Calculated properties

Crystal & Space group & Case & Method & Remark & Result \\
\hline
Pd$_{5}$ZnSe & P4/mmm & electron transport & HSE06 + SOC & - & 900 K Seebeck coefficient when doped to 1e+18 carriers per cubic centimeter 34 μV K⁻¹; 900 K Seebeck coefficient when doped to 1e+19 carriers per cubic centimeter 34 μV K⁻¹; 900 K Seebeck coefficient when doped to 1e+20 carriers per cubic centimeter 34 μV K⁻¹; 900 K Seebeck coefficient when doped to 1e+21 carriers per cubic centimeter 32 μV K⁻¹ \\
w-BAs & - & hole carriers & HSE06 + SOC & - & 900 K Seebeck coefficient when doped to 1e+18 carriers per cubic centimeter 551 μV K⁻¹; 900 K Seebeck coefficient when doped to 1e+19 carriers per cubic centimeter 356 μV K⁻¹; 900 K Seebeck coefficient when doped to 1e+20 carriers per cubic centimeter 182 μV K⁻¹ \\
orthorhombic-I ZrO2 & Pbca & holes & r2SCAN + SOC & - & 900 K Seebeck coefficient when doped to 1e+18 carriers per cubic centimeter 856 μV K⁻¹; 900 K Seebeck coefficient when doped to 1e+19 carriers per cubic centimeter 657 μV K⁻¹; 900 K Seebeck coefficient when doped to 1e+20 carriers per cubic centimeter 459 μV K⁻¹; 900 K Seebeck coefficient when doped to 1e+21 carriers per cubic centimeter 265 μV K⁻¹ \\
AlF$_{3}$ & P4/mbm & hole carriers & HSE06 + SOC & - & 900 K Seebeck coefficient when doped to 1e+18 carriers per cubic centimeter 850 μV K⁻¹; 900 K Seebeck coefficient when doped to 1e+19 carriers per cubic centimeter 652 μV K⁻¹; 900 K Seebeck coefficient when doped to 1e+20 carriers per cubic centimeter 453 μV K⁻¹; 900 K Seebeck coefficient when doped to 1e+21 carriers per cubic centimeter 255 μV K⁻¹ \\
K$_{4}$P$_{3}$ & Cmcm & hole carriers & HSE06 + SOC & - & 900 K Seebeck coefficient when doped to 1e+18 carriers per cubic centimeter 0 μV K⁻¹; 900 K Seebeck coefficient when doped to 1e+19 carriers per cubic centimeter 0 μV K⁻¹; 900 K Seebeck coefficient when doped to 1e+20 carriers per cubic centimeter -1 μV K⁻¹; 900 K Seebeck coefficient when doped to 1e+21 carriers per cubic centimeter -8 μV K⁻¹ \\
MgAs4 & P41212 & electrons & r2SCAN + SOC & The undoped crystal's own electrons and holes change the coefficient by 10 μV/K or more up to 10¹⁸ per cm³ at 900 K, and the second set's often at heavier doping and lower temperature too. Those values hang on the gap, and on giving electrons and holes the same relaxation time. r2SCAN usually makes a gap too narrow. HSE06 gives these bands a gap of 1.45 eV & 900 K Seebeck coefficient when doped to 1e+18 carriers per cubic centimeter -618 μV K⁻¹; 900 K Seebeck coefficient when doped to 1e+19 carriers per cubic centimeter -518 μV K⁻¹; 900 K Seebeck coefficient when doped to 1e+20 carriers per cubic centimeter -322 μV K⁻¹; 900 K Seebeck coefficient when doped to 1e+21 carriers per cubic centimeter -145 μV K⁻¹ \\
WSb$_{2}$O$_{6}$ & P$\bar{1}$ & hole carriers & r2SCAN + SOC & - & 900 K Seebeck coefficient when doped to 1e+18 carriers per cubic centimeter 745 μV K⁻¹; 900 K Seebeck coefficient when doped to 1e+19 carriers per cubic centimeter 547 μV K⁻¹; 900 K Seebeck coefficient when doped to 1e+20 carriers per cubic centimeter 349 μV K⁻¹; 900 K Seebeck coefficient when doped to 1e+21 carriers per cubic centimeter 155 μV K⁻¹ \\
NaB$_{3}$H$_{8}$ & Pmn2$_{1}$ & hole carriers & r2SCAN + SOC & - & 900 K Seebeck coefficient when doped to 1e+18 carriers per cubic centimeter 810 μV K⁻¹; 900 K Seebeck coefficient when doped to 1e+19 carriers per cubic centimeter 612 μV K⁻¹; 900 K Seebeck coefficient when doped to 1e+20 carriers per cubic centimeter 414 μV K⁻¹; 900 K Seebeck coefficient when doped to 1e+21 carriers per cubic centimeter 218 μV K⁻¹ \\
Li$_{3}$As & P6$_{3}$/mmc & hole carriers & r2SCAN + SOC & The undoped crystal's own electrons and holes change the coefficient by 10 μV/K or more up to 10¹⁸ per cm³ at 900 K, and the second set's often at heavier doping and lower temperature too. Those values hang on the gap, and on giving electrons and holes the same relaxation time. r2SCAN usually makes a gap too narrow. HSE06 gives these bands a gap of 1.08 eV & 900 K Seebeck coefficient when doped to 1e+18 carriers per cubic centimeter 570 μV K⁻¹; 900 K Seebeck coefficient when doped to 1e+19 carriers per cubic centimeter 471 μV K⁻¹; 900 K Seebeck coefficient when doped to 1e+20 carriers per cubic centimeter 283 μV K⁻¹; 900 K Seebeck coefficient when doped to 1e+21 carriers per cubic centimeter 127 μV K⁻¹ \\
YBi(PO$_{4}$)$_{2}$ & I$\bar{4}$m2 & hole carriers & HSE06 + SOC & - & 900 K Seebeck coefficient when doped to 1e+18 carriers per cubic centimeter 720 μV K⁻¹; 900 K Seebeck coefficient when doped to 1e+19 carriers per cubic centimeter 522 μV K⁻¹; 900 K Seebeck coefficient when doped to 1e+20 carriers per cubic centimeter 324 μV K⁻¹; 900 K Seebeck coefficient when doped to 1e+21 carriers per cubic centimeter 136 μV K⁻¹ \\
Rb$_{5}$SiO$_{4}$(OH) & C2/m & hole carriers & r2SCAN + SOC & The holes are so heavy that they may hop rather than move in bands, which the calculation assumes & 900 K Seebeck coefficient when doped to 1e+18 carriers per cubic centimeter 839 μV K⁻¹; 900 K Seebeck coefficient when doped to 1e+19 carriers per cubic centimeter 641 μV K⁻¹; 900 K Seebeck coefficient when doped to 1e+20 carriers per cubic centimeter 442 μV K⁻¹; 900 K Seebeck coefficient when doped to 1e+21 carriers per cubic centimeter 242 μV K⁻¹ \\
Ca4OCl6 & P63mc & holes & r2SCAN + SOC & The holes are so heavy that they may hop rather than move in bands, which the calculation assumes & 900 K Seebeck coefficient when doped to 1e+18 carriers per cubic centimeter 847 μV K⁻¹; 900 K Seebeck coefficient when doped to 1e+19 carriers per cubic centimeter 649 μV K⁻¹; 900 K Seebeck coefficient when doped to 1e+20 carriers per cubic centimeter 450 μV K⁻¹; 900 K Seebeck coefficient when doped to 1e+21 carriers per cubic centimeter 252 μV K⁻¹ \\
monoclinic Ba$_{2}$BiTaO$_{6}$ & - & electron transport & r2SCAN + SOC & - & 900 K Seebeck coefficient when doped to 1e+18 carriers per cubic centimeter -661 μV K⁻¹; 900 K Seebeck coefficient when doped to 1e+19 carriers per cubic centimeter -464 μV K⁻¹; 900 K Seebeck coefficient when doped to 1e+20 carriers per cubic centimeter -279 μV K⁻¹; 900 K Seebeck coefficient when doped to 1e+21 carriers per cubic centimeter -127 μV K⁻¹ \\
sodalite-type Li$_{4}$Be$_{3}$(PO$_{4}$)$_{3}$Cl & - & hole carriers & r2SCAN + SOC & The holes are so heavy that they may hop rather than move in bands, which the calculation assumes & 900 K Seebeck coefficient when doped to 1e+18 carriers per cubic centimeter 894 μV K⁻¹; 900 K Seebeck coefficient when doped to 1e+19 carriers per cubic centimeter 696 μV K⁻¹; 900 K Seebeck coefficient when doped to 1e+20 carriers per cubic centimeter 497 μV K⁻¹; 900 K Seebeck coefficient when doped to 1e+21 carriers per cubic centimeter 297 μV K⁻¹ \\
ZnBeGe$_{2}$N$_{4}$ & I$\bar{4}$ & electron transport & r2SCAN + SOC & - & 900 K Seebeck coefficient when doped to 1e+18 carriers per cubic centimeter -468 μV K⁻¹; 900 K Seebeck coefficient when doped to 1e+19 carriers per cubic centimeter -274 μV K⁻¹; 900 K Seebeck coefficient when doped to 1e+20 carriers per cubic centimeter -109 μV K⁻¹ \\
CuAu-ordered Ga$_{2}$AsP & - & electron transport & r2SCAN + SOC & - & 900 K Seebeck coefficient when doped to 1e+18 carriers per cubic centimeter -672 μV K⁻¹; 900 K Seebeck coefficient when doped to 1e+19 carriers per cubic centimeter -475 μV K⁻¹; 900 K Seebeck coefficient when doped to 1e+20 carriers per cubic centimeter -287 μV K⁻¹; 900 K Seebeck coefficient when doped to 1e+21 carriers per cubic centimeter -131 μV K⁻¹ \\
stannite-type Cu$_{2}$CdGeTe$_{4}$ & - & electron transport & HSE06 + SOC & - & 900 K Seebeck coefficient when doped to 1e+18 carriers per cubic centimeter -162 μV K⁻¹; 900 K Seebeck coefficient when doped to 1e+19 carriers per cubic centimeter -305 μV K⁻¹; 900 K Seebeck coefficient when doped to 1e+20 carriers per cubic centimeter -158 μV K⁻¹; 900 K Seebeck coefficient when doped to 1e+21 carriers per cubic centimeter -54 μV K⁻¹ \\
H-LaBO$_{3}$ & P2$_{1}$/m & electron transport & r2SCAN + SOC & - & 900 K Seebeck coefficient when doped to 1e+18 carriers per cubic centimeter -792 μV K⁻¹; 900 K Seebeck coefficient when doped to 1e+19 carriers per cubic centimeter -594 μV K⁻¹; 900 K Seebeck coefficient when doped to 1e+20 carriers per cubic centimeter -396 μV K⁻¹; 900 K Seebeck coefficient when doped to 1e+21 carriers per cubic centimeter -201 μV K⁻¹ \\
Cu$_{2}$WSe$_{4}$ & P$\bar{4}$2m & hole carriers & r2SCAN + SOC & The undoped crystal's own electrons and holes change the coefficient by 10 μV/K or more up to 10¹⁸ per cm³ at 900 K, and the second set's often at heavier doping and lower temperature too. Those values hang on the gap, and on giving electrons and holes the same relaxation time. r2SCAN usually makes a gap too narrow. HSE06 gives these bands a gap of 1.59 eV & 900 K Seebeck coefficient when doped to 1e+18 carriers per cubic centimeter 552 μV K⁻¹; 900 K Seebeck coefficient when doped to 1e+19 carriers per cubic centimeter 545 μV K⁻¹; 900 K Seebeck coefficient when doped to 1e+20 carriers per cubic centimeter 351 μV K⁻¹; 900 K Seebeck coefficient when doped to 1e+21 carriers per cubic centimeter 165 μV K⁻¹ \\
Mg$_{2}$AlTaN$_{4}$ & Pmn2$_{1}$ & hole carriers & HSE06 + SOC & - & 900 K Seebeck coefficient when doped to 1e+18 carriers per cubic centimeter 816 μV K⁻¹; 900 K Seebeck coefficient when doped to 1e+19 carriers per cubic centimeter 617 μV K⁻¹; 900 K Seebeck coefficient when doped to 1e+20 carriers per cubic centimeter 420 μV K⁻¹; 900 K Seebeck coefficient when doped to 1e+21 carriers per cubic centimeter 229 μV K⁻¹ \\
La$_{3}$Ga$_{5}$HfO$_{14}$ & P321 & electron transport & r2SCAN + SOC & - & 900 K Seebeck coefficient when doped to 1e+18 carriers per cubic centimeter -532 μV K⁻¹; 900 K Seebeck coefficient when doped to 1e+19 carriers per cubic centimeter -335 μV K⁻¹; 900 K Seebeck coefficient when doped to 1e+20 carriers per cubic centimeter -154 μV K⁻¹ \\
SrSe$_{2}$ & I4/mcm & electron transport & r2SCAN + SOC & The undoped crystal's own electrons and holes change the coefficient by 10 μV/K or more up to 10¹⁸ per cm³ at 900 K, and the second set's often at heavier doping and lower temperature too. Those values hang on the gap, and on giving electrons and holes the same relaxation time. r2SCAN usually makes a gap too narrow. HSE06 gives these bands a gap of 1.47 eV & 900 K Seebeck coefficient when doped to 1e+18 carriers per cubic centimeter -583 μV K⁻¹; 900 K Seebeck coefficient when doped to 1e+19 carriers per cubic centimeter -556 μV K⁻¹; 900 K Seebeck coefficient when doped to 1e+20 carriers per cubic centimeter -362 μV K⁻¹; 900 K Seebeck coefficient when doped to 1e+21 carriers per cubic centimeter -181 μV K⁻¹ \\
Mg$_{2}$(PO$_{4}$)Cl & Pna2$_{1}$ & hole carriers & r2SCAN + SOC & The holes are so heavy that they may hop rather than move in bands, which the calculation assumes & 900 K Seebeck coefficient when doped to 1e+18 carriers per cubic centimeter 882 μV K⁻¹; 900 K Seebeck coefficient when doped to 1e+19 carriers per cubic centimeter 684 μV K⁻¹; 900 K Seebeck coefficient when doped to 1e+20 carriers per cubic centimeter 485 μV K⁻¹; 900 K Seebeck coefficient when doped to 1e+21 carriers per cubic centimeter 285 μV K⁻¹ \\
SrGaNbO$_{5}$ & C2/c & hole carriers & HSE06 + SOC & - & 900 K Seebeck coefficient when doped to 1e+18 carriers per cubic centimeter 811 μV K⁻¹; 900 K Seebeck coefficient when doped to 1e+19 carriers per cubic centimeter 613 μV K⁻¹; 900 K Seebeck coefficient when doped to 1e+20 carriers per cubic centimeter 414 μV K⁻¹; 900 K Seebeck coefficient when doped to 1e+21 carriers per cubic centimeter 218 μV K⁻¹ \\